Simulation summary

At the r2SCAN level, the (110) surface of W3GeSi5 in I4mm (9.1 Å film) shows a work function of 4.35 eV.
At the WC level, the (001) surface of Zr6Ru5Pd in Immm (20.7 Å film) shows a work function of 3.67 eV.
At the HSE06 level, the Ba2S2Se2Ta (100) surface in I4/mmm (11.9 Å film) shows a work function of 3.27 eV.
At the PBEsol level, the AuPd3 (100) surface in I4/mmm (3.9 Å film) shows a work function of 5.36 eV.